Computed values

compound; symmetry; theory; result
TiZr₃N₄; Pm3̄m; r²SCAN; "calculated density 6.80 g/cm^3; cohesive energy 7.00 eV per atom; N(EF) 0.371 per eV per atom"
ZrCs₄Te₄; C2/c; r²SCAN; "calculated density 3.99 g/cm^3; E_hull (compound itself excluded from the hull) -44 meV/atom; cohesive energy 3.26 eV per atom"
Cu₂SrO₄; I4₁/a; r²SCAN; "calculated density 5.52 g/cm^3; E_hull (compound itself excluded from the hull) -90 meV/atom; cohesive energy 4.46 eV per atom"
Ni₅Nb₂; Ibam; r²SCAN; "calculated density 9.08 g/cm^3; E_hull (compound itself excluded from the hull) 71 meV/atom; cohesive energy 5.36 eV per atom; N(EF) 0.92 per eV per atom"